First-principles data

Within DFT-PBEsol, ZnCdSn4O6 (Pm) (at 5 GPa) is found to have a volume of 15 Å³/atom. ScMn2In4 (I4/mmm) was studied in r2SCAN+rVV10, where its net spin moment equals 1.0 Bohr magnetons per atom. Co3Pd2Si5 (P4/mmm) was studied in DFT-PBEsol, where its elastic stiffness constant C33 equals 251.2 GPa, its elastic stiffness constant C44 equals 39.27 GPa, its Hill-averaged Poisson ratio equals 0.415, its longitudinal wave velocity of the polycrystalline aggregate equals 5.901 km s⁻¹, its polycrystalline shear wave velocity equals 2.251 km s⁻¹ and its θD from the mean sound velocity equals 334.5 K. gamma-manganese sulfide (at 4.5 GPa) was studied in WC (remark: not the ground state; doubtful: differences from other cells or methods may come from unequal k-meshes, smearings or other settings), where its net spin moment equals 2.2 Bohr magnetons per atom. In6P3AsSb2 (P3m1) (+2% uniaxial strain along [0001], other dimensions held) was studied in DFT (r2SCAN), where its elastic strain energy equals 3.849 meV atom⁻¹ and its longitudinal stress in uniaxial tension (+) or compression (−) equals 2.085 GPa. Within hybrid DFT (HSE06), BaFeTeO6 (P312, no. 149) is found to have a formation energy of -1.7 eV/atom. Mn6ZnSnN2 (P4/mmm, no. 123) (uniaxial strain ∥ [100]: +3%) was studied in mTASK, where its DOS within ~0.2 eV of EF equals 0.410 states/eV per atom, its spin polarization ratio near the Fermi energy equals -2.34 % and its largest on-site spin moment equals 4.184 Bohr magnetons. Within DFT-PBEsol, Mn3CoSn4 (P4/mmm, no. 123) is found to have a net spin moment of 1.2 Bohr magnetons per atom.